Calculated properties

Within harmonic transition-state theory on r2SCAN+rVV10//rev-vdW-DF2, SiHOC(CH3)(CHC(CH3)(O))* → acac* + SiH* on Rh(100) (acac: acetylacetonate) (remark: the same calculation in rev-vdW-DF2 missed its lab check on barriers; the barrier may be too low, as DFT didn't follow the whole path) is found to have a log10 of the forward rate constant in s⁻¹ at 200 °C of 7.8, a log10 of the forward rate constant in s⁻¹ at 300 °C of 8.7, a log10 of the forward rate constant in s⁻¹ at 400 °C of 9.3 and a log10 kb (s⁻¹ per site, unit coverages) at 300 °C of 5.3.
Within harmonic transition-state theory on r2SCAN+rVV10//rev-vdW-DF2, the reaction Ni(EtCp)2* → Ni(EtCp)* + (EtCp)* on Ni/Si-terminated NiSi(010) (axes b < a < c) (remark: the same calculation in rev-vdW-DF2 missed its lab check on barriers; DFT didn't follow the whole path) is found to have a log10 of the forward rate constant in s⁻¹ at 200 °C of -1.0, a log10 of the forward rate constant in s⁻¹ at 300 °C of 1.4, a log10 of the forward rate constant in s⁻¹ at 400 °C of 3.1, a log10 kb (s⁻¹ per site, unit coverages) at 300 °C of -22.5 and a base-10 logarithm of the reactive sticking coefficient at 300 °C of 0.0.
Co(CO)3(NO)* dissociation to Co(CO)3* and NO* on the Si-terminated CoSi2(111) surface at a precoverage of 8.1 H nm⁻² (cell cross-section 1.12 nm^2) was studied in harmonic transition-state theory on rev-vdW-DF2 (remark: this method missed its lab check on clean surfaces' barriers; the layer rearranges into a lower form than its reference; counts from the reactant's rearranged layer; the top may be too high, as its layer is in a higher form than the reactant's; DFT didn't follow the whole path; may be too fast, as any rise to the separated fragments isn't counted), where its log10 of the forward rate constant in s⁻¹ at 200 °C equals 8.2, its log10 of the forward rate constant in s⁻¹ at 300 °C equals 8.7 and its log10 of the forward rate constant in s⁻¹ at 400 °C equals 9.1.
Within harmonic transition-state theory on optB88-vdW//rev-vdW-DF2, the reaction SiH3N(CH3)2* → N(CH3)2* + SiH3* on Si-terminated tetragonal WSi2(112) precovered with 14.5 Si per nm² (1.24 nm² cell) (remark: the same calculation in rev-vdW-DF2 missed its lab check on clean surfaces' barriers; the search may have missed a lower arrangement of the layer; may be too fast, as any rise to the separated fragments isn't counted) is found to have a log10 of the forward rate constant in s⁻¹ at 200 °C of 7.3, a log10 of the forward rate constant in s⁻¹ at 300 °C of 8.3, a log10 of the forward rate constant in s⁻¹ at 400 °C of 8.9 and a base-10 logarithm of the reactive sticking coefficient at 300 °C of -0.3.
the reaction Ru(CH2C(CH)CH2)(CO)3* → Ru(CO)3* + CH2C(CH)CH2* on Ru(0001) precovered with 12.6 O per nm² (cell cross-section 1.59 nm^2) was studied in harmonic transition-state theory on optB88-vdW//rev-vdW-DF2 (remark: the same calculation in rev-vdW-DF2 missed its lab check on clean surfaces' barriers; the barrier may be too high, as the path starts above the reactants' lowest state), where its log10 of the forward rate constant in s⁻¹ at 200 °C equals 0.8, its log10 of the forward rate constant in s⁻¹ at 300 °C equals 2.9, its log10 of the forward rate constant in s⁻¹ at 400 °C equals 4.4 and its log10 kb (s⁻¹ per site, unit coverages) at 300 °C equals -3.9.
Within harmonic transition-state theory on r2SCAN+rVV10//rev-vdW-DF2, the RuF5* + AlCl2* → RuF4* + AlCl2F* step on the (110) surface of RuAl with mixed Al/Ru termination (remark: the same calculation in rev-vdW-DF2 missed its lab check on barriers; the slab's lower magnetic state isn't used) is found to have a log10 of the site-normalized forward rate constant in s⁻¹ at unit coverages, 200 °C of 8.8, a log10 of the site-normalized forward rate constant in s⁻¹ at unit coverages, 300 °C of 9.4 and a log10 of the site-normalized forward rate constant in s⁻¹ at unit coverages, 400 °C of 9.8.
the reaction SiH(CH3)3* → SiH(CH3)2* + CH3* on Ir(111) precovered with 2.5 Me-amd per nm² (1.61 nm² cell, Me-amd: N,N'-dimethylacetamidinate) was studied in harmonic transition-state theory on optB88-vdW//rev-vdW-DF2 (remark: the same calculation in rev-vdW-DF2 missed its lab check on clean surfaces' barriers; may be too fast, as any rise to the separated fragments isn't counted), where its log10 of the forward rate constant in s⁻¹ at 200 °C equals -9.9, its log10 of the forward rate constant in s⁻¹ at 300 °C equals -6.2, its log10 of the forward rate constant in s⁻¹ at 400 °C equals -3.7 and its log10 of the reactive sticking probability at 300 °C, assuming no blocking by the layer equals -16.1.
the Langmuir–Hinshelwood step SiH4* + F* → SiH3* + HF* on the (321) surface of Mo precovered with 10.8 F per nm² (cell cross-section 1.11 nm^2) was studied in harmonic transition-state theory on RPBE//rev-vdW-DF2 (remark: the layer rearranges into a higher form than its reference, and a lower one may exist; an adsorbed state may be short-lived; it may split as it lands), where its log10 of the site-normalized forward rate constant in s⁻¹ at unit coverages, 200 °C equals -0.7, its log10 of the site-normalized forward rate constant in s⁻¹ at unit coverages, 300 °C equals 1.9 and its log10 of the site-normalized forward rate constant in s⁻¹ at unit coverages, 400 °C equals 3.7.
Within harmonic transition-state theory on r2SCAN+rVV10//rev-vdW-DF2, the reaction SiH3N(CH3)2* → N(CH3)2* + SiH3* on Ru/Si-terminated CsCl-type RuSi(110) precovered with 7.2 Cl per nm² (cell cross-section 0.97 nm^2) (remark: the same calculation in rev-vdW-DF2 missed its lab check on clean surfaces' barriers; the surface itself rearranges; the layer rearranges into a higher form than its reference, and a lower one may exist; the barrier may be too high, as the path starts above the reactants' lowest state; only an estimate, as no saddle converged; may be too fast, as any rise to the separated fragments isn't counted) is found to have a log10 of the forward rate constant in s⁻¹ at 200 °C of -20.3, a log10 of the forward rate constant in s⁻¹ at 300 °C of -14.8 and a log10 of the forward rate constant in s⁻¹ at 400 °C of -10.9.
Within harmonic transition-state theory on optB88-vdW//rev-vdW-DF2, the reaction HfCpCl3* + Si* → HfCpCl2* + SiCl* on Si-terminated HfSi(210) (axes b < c < a) (remark: the same calculation in rev-vdW-DF2 missed its lab check on barriers; no saddle, and the path may rise further) is found to have a log10 of the site-normalized forward rate constant in s⁻¹ at unit coverages, 200 °C of 4.6, a log10 of the site-normalized forward rate constant in s⁻¹ at unit coverages, 300 °C of 6.0, a log10 of the site-normalized forward rate constant in s⁻¹ at unit coverages, 400 °C of 7.1 and a log10 kb (s⁻¹ per site, unit coverages) at 300 °C of 6.5.
the elementary step SiH3Cl* → SiH3* + Cl* on the Si termination of tetragonal MoSi2(112) at 16.9 nm⁻² F precoverage (cell cross-section 1.24 nm^2) was studied in harmonic transition-state theory on r2SCAN+rVV10//rev-vdW-DF2 (remark: the same calculation in rev-vdW-DF2 missed its lab check on clean surfaces' barriers; the surface itself rearranges; the layer has a lower arrangement that the search missed; may include a further rebuilding of the surface), where its log10 of the forward rate constant in s⁻¹ at 200 °C equals -18.5, its log10 of the forward rate constant in s⁻¹ at 300 °C equals -13.3 and its log10 of the forward rate constant in s⁻¹ at 400 °C equals -9.7.
Within harmonic transition-state theory on r2SCAN+rVV10//rev-vdW-DF2, the surface reaction cyclo[CH2CH2CH2CH2CHCH](ads) → cyclo[CH2CH2CH2CHCHCH](ads) + H(ads) on Pt(111) (remark: the same calculation in rev-vdW-DF2 missed its lab check on barriers) is found to have a log10 of the forward rate constant in s⁻¹ at 200 °C of 8.5, a log10 of the forward rate constant in s⁻¹ at 300 °C of 9.2, a log10 of the forward rate constant in s⁻¹ at 400 °C of 9.7, a log10 kb (s⁻¹ per site, unit coverages) at 300 °C of 4.0 and a base-10 logarithm of the reactive sticking coefficient at 300 °C of 0.0.